Calculated properties

the reaction in which HF2⁻, accompanied by NH4⁺, splits the Si–N bond of the silicon nitride model fragment Si(NH2)3-N(SiH3)2 in an aqueous medium (microsolvated by 3 additional H2O, c(preassociated etchant) = 1 mol/L, associative path) was studied in LC-ωPBE-D3(BJ)/SMD//B3LYP-D4 (remark: this method missed its lab check), where its ΔG(INT3, adduct) vs. separated reactants at 25 °C equals -52.4 kJ/mol, its Gibbs energy ΔG of the fourth TS (silicon–nitrogen bond cleavage and hydrogen transfer) relative to the separate reactants at 25 °C equals 36.9 kJ/mol and its free energy of the product complex with respect to the isolated reactants at 25 °C equals -69.1 kJ/mol.

Within PBE0-D3(BJ)/SMD//B3LYP-D4, Si nitride Si-N bond cleavage by F⁻ (Si(NH2)2F-NHSiH3 cluster, water as solvent) (1 M etchant, 2 more waters treated explicitly, associative channel) (remark: this method missed its lab check) is found to have a ΔG(INT3, adduct) vs. separated reactants at 25 °C of 22.6 kJ/mol, a ΔG_IM4 relative to the sum of the isolated reactants (adduct, T = 25 °C) of 57.2 kJ/mol, a Gibbs energy of the fifth transition state relative to the separated reactants (Si-N breaks and H transfer, 25 °C) of 60.2 kJ/mol and a free energy of the product complex with respect to the isolated reactants at 25 °C of -17.3 kJ/mol.

the Si–N bond-breaking reaction of Si(NH2)3-NHSiH3 (a cluster representing silicon nitride) with HF and HCl in water (microsolvated by 3 additional H2O, c(preassociated etchant) = 1 mol/L, associative path) was studied in LC-ωPBE-D3(BJ)/SMD//B3LYP-D4 (remark: this method missed its lab check), where its ΔG(INT3, adduct) vs. separated reactants at 25 °C equals -156.1 kJ/mol, its ΔG_TS4 relative to the sum of the isolated reactants (H transfer, T = 25 °C) equals -121.5 kJ/mol, its ΔG_IM4 relative to the sum of the isolated reactants (adduct, T = 25 °C) equals -124.3 kJ/mol, its free energy ΔG at 25 °C of transition state 5 (transfer of hydrogen) relative to the free reactants equals -122.1 kJ/mol, its relative Gibbs energy of intermediate 5 (adduct, 25 °C, separated reactants = 0) equals -130.8 kJ/mol and its Gibbs energy ΔG of transition state 6 (silicon–nitrogen bond cleavage) at 25 °C referenced to the reactants at infinite separation equals -98.2 kJ/mol.

Within r2SCAN-D4/SMD//B3LYP-D4, the aqueous cleavage of the Si-N bond of Si(NH2)2-NH in the ring Si(NH2)2NH(SiH2NH)2 (a cluster model of silicon nitride) by HF with H3O⁺ (microsolvated by 3 additional H2O, c(preassociated etchant) = 1 mol/L, associative path) (remark: this method missed its lab check) is found to have a ΔG(INT3, adduct) vs. separated reactants at 25 °C of -81.9 kJ/mol, a Gibbs free energy of the fourth transition state (2 H transfers) relative to the separated reactants at 25 °C of -73.1 kJ/mol, a ΔG_IM4 relative to the sum of the isolated reactants (adduct, T = 25 °C) of -126.9 kJ/mol, a free energy of TS5 (Si-N bond breaking) at 25 °C with respect to the separated reactants of -103.9 kJ/mol and a free energy of the product complex with respect to the isolated reactants at 25 °C of -174.2 kJ/mol.

Si–N bond cleavage by HF together with H3O⁺ in the silicon nitride cluster model Si(NH2)3-NHSiH3 in aqueous solution (microsolvated by 3 additional H2O, c(preassociated etchant) = 1 mol/L, associative path) was studied in LC-ωPBE-D3(BJ)/SMD//B3LYP-D4 (remark: this method missed its lab check), where its ΔG(INT3, adduct) vs. separated reactants at 25 °C equals -161.9 kJ/mol, its ΔG_IM4 relative to the sum of the isolated reactants (adduct, T = 25 °C) equals -118.9 kJ/mol, its free energy ΔG at 25 °C of transition state 5 (transfer of hydrogen) relative to the free reactants equals -114.3 kJ/mol, its relative Gibbs energy of intermediate 5 (adduct, 25 °C, separated reactants = 0) equals -122.9 kJ/mol, its Gibbs energy ΔG of transition state 6 (silicon–nitrogen bond cleavage) at 25 °C referenced to the reactants at infinite separation equals -101.3 kJ/mol and its free energy of the product complex with respect to the isolated reactants at 25 °C equals -197.7 kJ/mol.

the aqueous cleavage of the Si-N bond of Si(NH2)2F-NHSiH3 (a cluster model of silicon nitride) by H3PO4 (3 further explicit waters, etchant at 1 mol/L, associative path) was studied in ωB97M-V/C-PCM//B3LYP-D4 (remark: this method missed its lab check), where its ΔG(INT3, adduct) vs. separated reactants at 25 °C equals -44.3 kJ/mol, its Gibbs free energy of the fourth transition state (3 H transfers) relative to the separated reactants at 25 °C equals -36.0 kJ/mol, its ΔG_IM4 relative to the sum of the isolated reactants (adduct, T = 25 °C) equals -87.5 kJ/mol, its free energy of TS5 (Si-N bond breaking) at 25 °C with respect to the separated reactants equals -57.4 kJ/mol and its free energy of the product complex with respect to the isolated reactants at 25 °C equals -75.7 kJ/mol.

the cleavage of the Si–O bond by NH3 in water for the Si(OH)2F-OSiH3 cluster model of SiO2 (1 M etchant, 3 more waters treated explicitly, associative channel) was studied in ωB97M-V/SMD//B3LYP-D4 (remark: this method missed its lab check), where its ΔG(INT3, adduct) vs. separated reactants at 25 °C equals 78.2 kJ/mol, its ΔG_TS4 relative to the sum of the isolated reactants (Si-O scission, T = 25 °C) equals 83.5 kJ/mol and its free energy of the product complex with respect to the isolated reactants at 25 °C equals 29.8 kJ/mol.

Within ωB97M-V/C-PCM//B3LYP-D4, the aqueous cleavage of the Hf-O bond of Hf(OH)3-OZr(OH)3 (a cluster model of doped or mixed HfO2) by HF2⁻ (3 further explicit waters, etchant at 1 mol/L, a path on which the metal first binds the new group) (remark: this method missed its lab check; includes the metal's uptake of water; the metal may hold too few waters; forms with a further bridge, which can be much lower, were left out) is found to have a Gibbs free energy of the third intermediate (bond intact, new non-water ligand on the metal) relative to the separated reactants at 25 °C of -188.4 kJ/mol, a ΔG_TS4 relative to the sum of the isolated reactants (Hf-O scission, T = 25 °C) of -117.6 kJ/mol and a free energy of the product complex with respect to the isolated reactants at 25 °C of -170.3 kJ/mol.

Within PBE0-D3(BJ)/SMD//B3LYP-D4, Si–O bond cleavage in Si(OSiH3)F2-OSiH3 (a cluster model of SiO2) by aqueous NH2OH attacking through its O atom (1 M etchant, 3 more waters treated explicitly, associative channel) (remark: this method missed its lab check) is found to have a ΔG(INT3, adduct) vs. separated reactants at 25 °C of 51.0 kJ/mol, a ΔG_IM4 relative to the sum of the isolated reactants (adduct, T = 25 °C) of 48.8 kJ/mol, a ΔG_TS4 relative to the sum of the isolated reactants (Si-O scission, T = 25 °C) of 51.9 kJ/mol and a free energy of the product complex with respect to the isolated reactants at 25 °C of 18.7 kJ/mol.

the aqueous cleavage of the Si-O bond of SiF3-OB(OH)3⁻ (a cluster model of borosilicate glass) by water (helped by H3PO4) (1 M etchant, 3 more waters treated explicitly, associative channel) was studied in PBE0-D3(BJ)/SMD//B3LYP-D4 (remark: this method missed its lab check), where its ΔG(INT3, adduct) vs. separated reactants at 25 °C equals -3.2 kJ/mol, its Gibbs energy of the Si–O bond-forming transition state TS4 referenced to infinitely separated reactants at 25 °C equals 25.7 kJ/mol, its ΔG_IM4 relative to the sum of the isolated reactants (adduct, T = 25 °C) equals 2.7 kJ/mol, its free energy of TS5 (Si-O bond breaking) at 25 °C with respect to the separated reactants equals 20.5 kJ/mol and its free energy of the product complex with respect to the isolated reactants at 25 °C equals -10.4 kJ/mol.

Within ωB97M-V/SMD//B3LYP-D4, the H2PO4⁻-induced splitting of the Si–N bond of the water-solvated silicon nitride cluster SiF3-N(SiH3)2 (1 M etchant, 3 more waters treated explicitly, associative channel) (remark: this method missed its lab check) is found to have a ΔG(INT3, adduct) vs. separated reactants at 25 °C of -4.8 kJ/mol, a ΔG_TS4 relative to the sum of the isolated reactants (H transfer, T = 25 °C) of 7.5 kJ/mol, a ΔG_IM4 relative to the sum of the isolated reactants (adduct, T = 25 °C) of -18.3 kJ/mol, a relative Gibbs energy of intermediate 5 (adduct, 25 °C, separated reactants = 0) of -26.1 kJ/mol, a Gibbs energy ΔG of transition state 6 (silicon–nitrogen bond cleavage) at 25 °C referenced to the reactants at infinite separation of -18.7 kJ/mol and a free energy of the product complex with respect to the isolated reactants at 25 °C of -37.8 kJ/mol.

Within ωB97M-V/SMD//B3LYP-D4, Sn–O bond rupture upon HF2⁻ attack on the Sn-silicate model compound Sn(OH)3-OSi(OH)3 in aqueous media (with 3 extra explicit water molecules and 1 M etchant, route where the new group first attaches to the metal) (remark: this method missed its lab check; includes the metal's uptake of water; the metal may hold too few waters; forms with a further bridge, which can be much lower, were left out) is found to have a Gibbs free energy of the third intermediate (bond intact, new non-water ligand on the metal) relative to the separated reactants at 25 °C of -77.4 kJ/mol, a ΔG_TS4 relative to the sum of the isolated reactants (Sn-O scission, T = 25 °C) of -48.5 kJ/mol and a free energy of the product complex with respect to the isolated reactants at 25 °C of -88.3 kJ/mol.

Si-N bond breaking by H2O (H3PO4-assisted, aqueous, Si3N4 cluster model Si(NHSiH3)3-NH2) (1 M etchant, 3 more waters treated explicitly, associative channel) was studied in ωB97M-V/SMD//B3LYP-D4 (remark: this method missed its lab check), where its ΔG(INT3, adduct) vs. separated reactants at 25 °C equals -0.3 kJ/mol, its Gibbs free energy of the fourth transition state (2 H transfers) relative to the separated reactants at 25 °C equals 5.6 kJ/mol, its ΔG_IM4 relative to the sum of the isolated reactants (adduct, T = 25 °C) equals -2.7 kJ/mol, its free energy of TS5 (Si-O bond breaking) at 25 °C with respect to the separated reactants equals 26.5 kJ/mol, its relative Gibbs energy of intermediate 5 (adduct, 25 °C, separated reactants = 0) equals -14.9 kJ/mol and its Gibbs energy ΔG of transition state 6 (silicon–nitrogen bond cleavage) at 25 °C referenced to the reactants at infinite separation equals -1.9 kJ/mol.

the Si(OH)F2-OSiH3 + 2 HF reaction (aqueous, Si-O cleavage, SiO2 cluster model) (microsolvated by 3 additional H2O, c(preassociated etchant) = 1 mol/L, associative path) was studied in ωB97M-V/C-PCM//B3LYP-D4 (remark: this method missed its lab check; a structure keeps a stray imaginary mode), where its ΔG(INT3, adduct) vs. separated reactants at 25 °C equals 18.9 kJ/mol.

Within ωB97M-V/C-PCM//B3LYP-D4, Si-O cleavage in SiF3-OPO(OH)2 (cluster model of PSG, etchant: HF2⁻, solvent: water) (1 M etchant, 3 more waters treated explicitly, associative channel) (remark: this method missed its lab check) is found to have a ΔG(INT3, adduct) vs. separated reactants at 25 °C of -81.2 kJ/mol, a Gibbs energy ΔG of the fourth TS (silicon–oxygen bond cleavage and hydrogen transfer) relative to the separate reactants at 25 °C of -51.7 kJ/mol, a ΔG_IM4 relative to the sum of the isolated reactants (adduct, T = 25 °C) of -75.7 kJ/mol, a Gibbs energy of the fifth transition state relative to the separated reactants (Si-F forms and H transfer, 25 °C) of -46.5 kJ/mol, a relative Gibbs energy of intermediate 5 (adduct, 25 °C, separated reactants = 0) of -101.7 kJ/mol and a Gibbs energy ΔG of transition state 6 (silicon–oxygen bond cleavage) at 25 °C referenced to the reactants at infinite separation of -77.3 kJ/mol.

Within ωB97M-V/SMD//B3LYP-D4, Si–N bond cleavage by H3PO4 together with H3O⁺ in the silicon nitride cluster model Si(NH2)3-NHSiH3 in aqueous solution (microsolvated by 3 additional H2O, c(preassociated etchant) = 1 mol/L, associative path) (remark: this method missed its lab check) is found to have a ΔG(INT3, adduct) vs. separated reactants at 25 °C of -126.1 kJ/mol, a Gibbs free energy of the fourth transition state (2 H transfers) relative to the separated reactants at 25 °C of -125.7 kJ/mol, a ΔG_IM4 relative to the sum of the isolated reactants (adduct, T = 25 °C) of -137.7 kJ/mol, a free energy ΔG at 25 °C of transition state 5 (transfer of hydrogen) relative to the free reactants of -133.9 kJ/mol, a relative Gibbs energy of intermediate 5 (adduct, 25 °C, separated reactants = 0) of -154.6 kJ/mol and a Gibbs energy ΔG of transition state 6 (silicon–nitrogen bond cleavage) at 25 °C referenced to the reactants at infinite separation of -112.4 kJ/mol.

Within ωB97M-V/C-PCM//B3LYP-D4, the aqueous cleavage of the In-O bond of In(OH)2(H2O)-OZn(OH)(H2O)2 (a cluster model of an oxide of In, Ga, Zn or Sn, such as IGZO or ITO) by HF2⁻ (3 further explicit waters, etchant at 1 mol/L, a path on which the metal first binds the new group) (remark: this method missed its lab check; includes the metal's uptake of water; the metal may hold too few waters; forms with a further bridge, which can be much lower, were left out) is found to have a Gibbs free energy of the third intermediate (bond intact, new non-water ligand on the metal) relative to the separated reactants at 25 °C of -38.9 kJ/mol, a ΔG_TS4 relative to the sum of the isolated reactants (In-O scission, T = 25 °C) of -34.7 kJ/mol and a free energy of the product complex with respect to the isolated reactants at 25 °C of -37.3 kJ/mol.

the In–O bond-breaking reaction between the In silicate model cluster [In(OH)3-OSi(OH)3]⁻ and HF2⁻ in aqueous medium (with 3 extra explicit water molecules and 1 M etchant, route where the new group first attaches to the metal) was studied in ωB97M-V/SMD//B3LYP-D4 (remark: this method missed its lab check; continuum solvation is poor at so high a charge; includes the metal's uptake of water; the metal may hold too few waters; forms with a further bridge, which can be much lower, were left out), where its Gibbs free energy of the third intermediate (bond intact, new non-water ligand on the metal) relative to the separated reactants at 25 °C equals -10.9 kJ/mol, its ΔG_TS4 relative to the sum of the isolated reactants (In-O scission, T = 25 °C) equals -2.0 kJ/mol and its free energy of the product complex with respect to the isolated reactants at 25 °C equals -21.4 kJ/mol.

Hf-O bond breaking by H2O2(aq), without O-O scission, in HfO2 modeled as a Hf(OH)3-OHf(OH)3 cluster (with 3 extra explicit water molecules and 1 M etchant, route where the new group first attaches to the metal) was studied in r2SCAN-D4/SMD//B3LYP-D4 (remark: this method missed its lab check; includes the metal's uptake of water; the metal may hold too few waters; forms with a further bridge, which can be much lower, were left out), where its Gibbs free energy of the third intermediate (bond intact, new non-water ligand on the metal) relative to the separated reactants at 25 °C equals -98.3 kJ/mol, its Gibbs free energy of the fourth transition state (2 H transfers) relative to the separated reactants at 25 °C equals -56.2 kJ/mol, its Gibbs energy of the fourth intermediate relative to the separated reactants (with the bond whole and a new group other than water on the metal, 25 °C) equals -56.8 kJ/mol, its free energy of TS5 (Hf-O bond breaking) at 25 °C with respect to the separated reactants equals -49.7 kJ/mol and its free energy of the product complex with respect to the isolated reactants at 25 °C equals -56.7 kJ/mol.

Si-Ge bond breaking by HF2⁻(aq) in SiGe modeled as a SiF3-GeH3 cluster (1 M etchant, 3 more waters treated explicitly, associative channel) was studied in ωB97M-V/SMD//B3LYP-D4 (remark: this method missed its lab check), where its free energy of the third intermediate, with the bond cleaved and a new group attached to the centre, with respect to the isolated reactants at 25 °C equals -4.3 kJ/mol and its Gibbs free energy of the fourth transition state (2 H transfers) relative to the separated reactants at 25 °C equals 0.3 kJ/mol.

Within LC-ωPBE-D3(BJ)/SMD//B3LYP-D4, Ti-O bond breaking by HF2⁻(aq) in TiO2 modeled as a Ti(OH)3-OTi(OH)3 cluster (with 3 extra explicit water molecules and 1 M etchant, route where the new group first attaches to the metal) (remark: this method missed its lab check; includes the metal's uptake of water; the metal may hold too few waters; forms with a further bridge, which can be much lower, were left out) is found to have a Gibbs free energy of the third intermediate (bond intact, new non-water ligand on the metal) relative to the separated reactants at 25 °C of -26.3 kJ/mol, a ΔG_TS4 relative to the sum of the isolated reactants (Ti-O scission, T = 25 °C) of -5.0 kJ/mol and a free energy of the product complex with respect to the isolated reactants at 25 °C of -25.0 kJ/mol.

Within PBE0-D3(BJ)/SMD//B3LYP-D4, the Si(NH2)2(OH)-OSiH3 + HF2⁻ reaction in water (Si–O cleavage, silicon oxynitride cluster model) (1 M etchant, 3 more waters treated explicitly, associative channel) (remark: this method missed its lab check) is found to have a ΔG(INT3, adduct) vs. separated reactants at 25 °C of -28.3 kJ/mol, a ΔG_TS4 relative to the sum of the isolated reactants (Si-O scission, T = 25 °C) of 37.5 kJ/mol and a free energy of the product complex with respect to the isolated reactants at 25 °C of -27.0 kJ/mol.

Within ωB97M-V/C-PCM//B3LYP-D4, Si–N bond cleavage by HF together with H3O⁺ in the silicon nitride cluster model Si(NH2)2(OH)-N(SiH3)2 in aqueous solution (microsolvated by 3 additional H2O, c(preassociated etchant) = 1 mol/L, associative path) (remark: this method missed its lab check) is found to have a ΔG(INT3, adduct) vs. separated reactants at 25 °C of -106.8 kJ/mol, a ΔG_IM4 relative to the sum of the isolated reactants (adduct, T = 25 °C) of -92.8 kJ/mol, a relative Gibbs free energy of TS5 (2 H transfers, 25 °C, separated reactants = 0) of -57.2 kJ/mol, a relative Gibbs energy of intermediate 5 (adduct, 25 °C, separated reactants = 0) of -115.4 kJ/mol, a Gibbs energy ΔG of transition state 6 (silicon–nitrogen bond cleavage) at 25 °C referenced to the reactants at infinite separation of -95.6 kJ/mol and a free energy of the product complex with respect to the isolated reactants at 25 °C of -152.2 kJ/mol.

Within LC-ωPBE-D3(BJ)/SMD//B3LYP-D4, Si–N bond cleavage in SiH(NH2)2–NHSiH3 (cluster model of H-rich nitride or polysilazane) by HF with H3O⁺ in aqueous solution (microsolvated by 3 additional H2O, c(preassociated etchant) = 1 mol/L, associative path) (remark: this method missed its lab check) is found to have a ΔG(INT3, adduct) vs. separated reactants at 25 °C of -143.6 kJ/mol, a ΔG_TS4 relative to the sum of the isolated reactants (Si-N scission, T = 25 °C) of -117.5 kJ/mol and a free energy of the product complex with respect to the isolated reactants at 25 °C of -142.5 kJ/mol.